Simulation summary

1. undercoordinated O with one Si neighbor near the interface of amorphous SiO2 on monolayer MoS2, 1.1 Å into the amorphous SiO2 from interface 2, total charge 0, reaction: O-H + H′2 → O-H′ + HH′: HISS (remark: one path at one site in one model; the same calculation in HSE06 missed its lab check) activation energy of the forward reaction 3.25 eV, reverse reaction barrier 3.20 eV, EFS − EIS 0.05 eV
2. vacant O site near the boundary between a nitrided SiO2 film and the polar faces of the 4H polytype of SiC, 0.4 Å into the amorphous SiO2 from interface 1, the Si face, (0001), of 4H-SiC against nitrided SiO2, total charge +1, reaction: Si-H-Si → Si-Si + H on a nearby anion: HISS (remark: one path at one site in one model; not checked against measurements) activation energy of the forward reaction 2.05 eV, reverse reaction barrier 1.42 eV, EFS − EIS 0.63 eV
3. V_O defect in the interface region of a-HfO2 on a-SiO2, interface model 2, 1.2 Å into the amorphous SiO2 from interface 1, total charge 0, reaction: Si-Si + HF → Si-F + H-Si: HISS (remark: one path at one site in one model; an end point may not be fully relaxed; may include a change elsewhere in the stack; the reactants have a lower arrangement; not checked against measurements) activation energy of the forward reaction 1.78 eV
4. Si dangling bond backed by two O and one Si near the SiO2/Si(110) interface, 1.4 Å into the amorphous SiO2 from interface 1, total charge 0, reaction: Si-H + HCl → Si-Cl + H2: DFT (r2SCAN) (remark: one path at one site in one model; not checked against measurements) activation energy of the forward reaction 1.27 eV
5. triply O-backbonded Ge dangling bond near the interface of nitrogen-incorporated GeO2 on Ge(001), 5.1 Å into the amorphous GeO2 from interface 1, total charge 0, reaction: Ge• + H2O → Ge-OH + H: RPBE (remark: one path at one site in one model; the released atom ends up bonded, not free; not checked against measurements) activation energy of the forward reaction 1.74 eV, reverse reaction barrier 1.40 eV, EFS − EIS 0.34 eV
6. an O vacancy near the interface of Al-doped HfO2/SiO2 on Si(001), 0.8 Å into the amorphous SiO2 from interface 2, the first interface of SiO2 with HfO2, total charge 0, reaction: Si-Si + a free H atom → Si• + H-Si, or a bridge of H: DFT (r2SCAN) (remark: one path at one site in one model; may include a change elsewhere in the stack; the start is hardly a minimum; not checked against measurements) activation energy of the forward reaction 0.03 eV, EFS − EIS -0.93 eV
7. defect-free O site near the interface of HfO2 on the Si(001) substrate, 0.3 Å into the amorphous HfO2 from interface 1, the upper (001) face of Si against HfO2, total charge +1, reaction: H in a bond of the channel → H on the interface's O: hybrid DFT (HSE06) (remark: one path at one site in one model; more than one step, with one saddle converged; not checked against measurements) activation energy of the forward reaction 1.83 eV, reverse reaction barrier 1.24 eV
8. O-vacancy center near the dielectric/semiconductor interface of HfO2/SiO2/s-Si0.5Ge0.5(001) (strained to Si), 0.3 Å into the Si0.5Ge0.5 from interface 1, the upper (001) face of Si0.5Ge0.5 against SiO2, total charge 0, reaction: Si-Si + HF → Si-F + H-Si: hybrid DFT (HSE06) (remark: one path at one site in one model; an end point may not be fully relaxed; more than one step, with one saddle converged; not checked against measurements) activation energy of the forward reaction 1.14 eV, reverse reaction barrier 1.82 eV
9. Ge dangling bond backed by two Si and one Ge near the interface of SiO2 on relaxed Si0.5Ge0.5(001), 0.5 Å into the Si0.5Ge0.5 from interface 2, total charge +1, reaction: Ge-H + H in a bond of the channel → bare Ge + H2: hybrid DFT (HSE06) (remark: one path at one site in one model; the reactants have a lower arrangement; this method missed its lab check) activation energy of the forward reaction 0.92 eV, EFS − EIS 0.10 eV
10. oxygen vacancy near the a-SiO2/β-Ga2O3(-201) interface, 5.1 Å into the amorphous SiO2 from interface 1, total charge 0, reaction: Si-Si + H2 → Si-H + H-Si: HISS (remark: one path at one site in one model; the reactants have a lower arrangement; not checked against measurements) activation energy of the forward reaction 1.96 eV, EFS − EIS -0.91 eV
11. Ge dangling bond with two Ge and one O back bonds near the Ge(001)/Al2O3 interface, 0.3 Å into the Ge from interface 2, the lower (001) face of Ge against Al2O3, total charge 0, reaction: Ge-H → H in one of that atom's back bonds: RPBE (remark: one path at one site in one model; not checked against measurements) activation energy of the forward reaction 0.73 eV
12. a regular Hf-O bond near the interface of amorphous HfO2 on monolayer MoS2, 1.6 Å into the amorphous HfO2 from interface 1, total charge 0, reaction: Hf-O + H2 → Hf-H + H-O: RPBE (remark: one path at one site in one model; not checked against measurements) activation energy of the forward reaction 0.58 eV, reverse reaction barrier 0.19 eV, EFS − EIS 0.39 eV
13. O vacancy near where Al2O3 meets the cation-terminated (001) face of In0.5Ga0.5As, 5.8 Å into the amorphous Al2O3 from interface 1, the upper cation-terminated (001) face of In0.5Ga0.5As against Al2O3, total charge 0, reaction: the O vacancy + H2 → 2 H on its cations: RPBE (remark: one path at one site in one model; the H2 is bound to the site; not checked against measurements) activation energy of the forward reaction 0.07 eV, reverse reaction barrier 1.67 eV, EFS − EIS -1.60 eV
14. an As dangling bond (backed by two Ga and one Al) near the interface of Al2O3 on As-terminated GaAs(001), 1.0 Å into the GaAs from interface 2, the lower As-terminated (001) face of GaAs against Al2O3, total charge 0, reaction: As-H + H2O → As-OH + H2: DFT (r2SCAN) (remark: one path at one site in one model; more than one step, with one saddle converged; not checked against measurements) activation energy of the forward reaction 2.67 eV, reverse reaction barrier 2.90 eV
15. a Ge dangling bond (backed by two Si and one Ge) near the interface of SiO2 on relaxed Si0.75Ge0.25(001), 1.4 Å into the Si0.75Ge0.25 from interface 1, total charge 0, reaction: Ge• + H2O → Ge-OH + H: hybrid DFT (HSE06) (remark: one path at one site in one model; the bonds that change differ from those named; the released atom ends up bonded, not free; more than one step, with one saddle converged; not checked against measurements) activation energy of the forward reaction 1.75 eV
16. regular Hf-O bond in the near-interface region of HfO2 on the (001) surface of Ge, 1.8 Å into the amorphous HfO2 from interface 1, the upper (001) face of Ge against HfO2, total charge 0, reaction: among the atoms of Hf-O + H2O, a step that breaks Ge-Ge, O-Hf, O-Hf, Hf-O and O-H and forms Ge-O, Hf-O, Hf-O and O-H: DFT (r2SCAN) (remark: one path at one site in one model; a more direct path may be much lower; an end point may not be fully relaxed; the path dips below its start; not checked against measurements) activation energy of the forward reaction 1.53 eV
17. an O vacancy near the interface of amorphous Al2O3 on amorphous SiO2, 2.6 Å into the amorphous Al2O3 from interface 1, total charge 0, reaction: the O vacancy + H2 → 2 H on its cations: r²SCAN+rVV10 (remark: one path at one site in one model; not checked against measurements) activation energy of the forward reaction 0.20 eV, reverse reaction barrier 2.33 eV, EFS − EIS -2.14 eV
18. threefold-coordinated Ga atom with one dangling bond and three N neighbours, near the interface between SiO2 and the polar faces of Al0.25Ga0.75N, 0.6 Å into the Al0.25Ga0.75N from interface 1, the metal face, (0001), of Al0.25Ga0.75N against SiO2, total charge 0, reaction: among the atoms of Ga-H + H′2, a step that breaks Ga-H and H-H and forms Ga-O and H-H: DFT (r2SCAN) (remark: one path at one site in one model; a more direct path may be much lower; the H2 is bound to the site; not checked against measurements) activation energy of the forward reaction 0.60 eV
19. O vacancy close to the o-Hf0.5Zr0.5O2(100)/a-Al2O3 heterointerface, 1.3 Å into the amorphous Al2O3 from interface 1, total charge 0, reaction: the O vacancy + H2 → 2 H on its cations: hybrid DFT (HSE06) (remark: one path at one site in one model; the reactants have a lower arrangement; not checked against measurements) activation energy of the forward reaction 0.14 eV, EFS − EIS -2.03 eV
20. an O vacancy near the interface of orthorhombic HfO2(100) on amorphous Al2O3, 0.0 Å into the amorphous Al2O3 from interface 1, total charge +1, reaction: H in the O vacancy → the vacancy + H on a nearby anion: HISS (remark: one path at one site in one model; not checked against measurements) activation energy of the forward reaction 3.00 eV